Calculated properties

With r2SCAN+U, we obtain for Cr$_2$(PO$_4$)(P$_2$O$_7$) [C2/c, no. 15] a vibrational free energy (50 K) of 95 meV/atom, a vibrational free energy (100 K) of 94 meV/atom, a vibrational free energy (200 K) of 89 meV/atom, a vibrational free energy (298 K) of 77 meV/atom, a vibrational free energy (600 K) of 11 meV/atom and a vibrational free energy (1000 K) of -128 meV/atom.

With r²SCAN, we obtain for Zr4C2SbSe [P-6m2] a superconducting temperature at other mu star (0.10) of 3.1 K and a superconducting temperature at other mu star (0.16) of 1.2 K.

With r2SCAN+rVV10, we obtain for HfZrSeS$_5$ [Pm, no. 6] a rms displacement along one axis at 0 K (Hf) of 0.031 Å, a rms displacement along one axis at 0 K (Zr) of 0.036 Å, a rms displacement along one axis at 0 K (Se) of 0.044 Å and a rms displacement along one axis at 0 K (S) of 0.051 Å.

With r2SCAN+SOC, we obtain for mobile holes (h⁺) in Cd$_2$Sn$_2$AsP$_3$ [C2, no. 5] (remark: The undoped crystal's own electrons and holes change the coefficient by 10 μV/K or more up to 10¹⁸ per cm³ at 900 K, and the second set's often at heavier doping and lower temperature too. Those values hang on the gap, and on giving electrons and holes the same relaxation time. r2SCAN usually makes a gap too narrow. HSE06 gives these bands a gap of 0.99 eV) a highest power factor over relaxation time (300 K) of 11 ×10¹⁰ W/(m K² s), a highest power factor over relaxation time (600 K) of 37 ×10¹⁰ W/(m K² s) and a highest power factor over relaxation time (900 K) of 65 ×10¹⁰ W/(m K² s).

With r²SCAN, we obtain for TeO3 [Pnna] (at 600 K) a lattice thermal conductivity (a) of 10 W/(m K), a lattice thermal conductivity (b) of 8.6 W/(m K) and a lattice thermal conductivity (c) of 9.2 W/(m K).

Calculations on Ba2B10O17 [P-1] with r²SCAN yield a highest polar longitudinal frequency of 1493 cm-1.

Calculations on ordered CdTe$_{0.5}$S$_{0.5}$ [I-42d, no. 122] with HSE06+SOC yield a undoped Seebeck coefficient with scattering by density of states (900 K) of -851 μV/K.

With HSE06+SOC, we obtain for mobile holes (h⁺) in strontium yttrium aluminum oxide Sr$_6$Y$_2$Al$_4$O$_{15}$ [C2, no. 5] (remark: The holes are so heavy that they may hop rather than move in bands, which the calculation assumes) a Seebeck coefficient at 600 K (doping 1e+18 per cm³) of 790 μV/K, a Seebeck coefficient at 600 K (doping 1e+19 per cm³) of 592 μV/K, a Seebeck coefficient at 600 K (doping 1e+20 per cm³) of 394 μV/K and a Seebeck coefficient at 600 K (doping 1e+21 per cm³) of 202 μV/K.

Calculations on MnSnSb$_2$O$_8$ [Cmmm, no. 65] (evaluated at temperature T = 300 K) with r2SCAN+U yield a lattice thermal conductivity (a) of 30 W/(m K), a lattice thermal conductivity (b) of 16 W/(m K) and a lattice thermal conductivity (c) of 30 W/(m K).

With r²SCAN, we obtain for ε-Co [P4$_1$32, no. 213] a highest phonon frequency of 328 cm-1, a mean phonon frequency of 191 cm-1, a Debye temperature of the mean phonon frequency of 366 K, a widest phonon gap of 0 cm-1, a zero point energy of 35.5 meV/atom and an isochoric specific heat at 298 K of 0.391 J/(g K). In experiments on Co (α), the Debye temperature is 445 K.

With HSE, we obtain for α-Al$_2$O$_3$ an electronic permittivity of 3.05, a refractive index of 1.75, a birefringence of 0.007, a reflectance below the gap of 0.074 and an electronic polarisability of 4.11 Å³ per formula unit. As measured, it has an electronic permittivity of 3.1 (single crystal, 300 K), a refractive index of 1.77 (corundum, 298 K) and a size of the birefringence of 0.008 (corundum, single crystal, visible).

Calculations on Ho$_2$SiO$_5$ [P2$_1$/c, no. 14] with r²SCAN yield a highest phonon frequency of 1080 cm-1, a highest longitudinal phonon frequency at gamma of 1073 cm-1, a mean phonon frequency of 405 cm-1, a Debye temperature of the mean phonon frequency of 777 K, a widest phonon gap of 237 cm-1 and a zero point energy of 75.3 meV/atom.

Calculations on AlGeTe$_3$ [P-31m, no. 162] (evaluated at temperature T = 600 K) with r2SCAN+rVV10 yield a lattice thermal conductivity within one 100 nm grain (a) of 1.9 W/(m K), a lattice thermal conductivity within one 100 nm grain (b) of 1.9 W/(m K) and a lattice thermal conductivity within one 100 nm grain (c) of 0.34 W/(m K).

Calculations on the cesium thulium cadmium telluride CsTmCdTe$_3$ [Cmcm, no. 63] with r2SCAN+rVV10 yield a vibrational free energy (50 K) of 15 meV/atom, a vibrational free energy (100 K) of 5 meV/atom, a vibrational free energy (200 K) of -28 meV/atom, a vibrational free energy (298 K) of -74 meV/atom, a vibrational free energy (600 K) of -258 meV/atom and a vibrational free energy (1000 K) of -562 meV/atom.

Calculations on HfVO4 [C2/m] (at 600 K) with r2SCAN+U yield a frequency below which heat is carried (50%) of 57 cm-1 and a frequency below which heat is carried (90%) of 312 cm-1.

With r²SCAN, we obtain for SmBS$_3$ [Pna2$_1$, no. 33] an energy of formation of -1.46 eV/atom.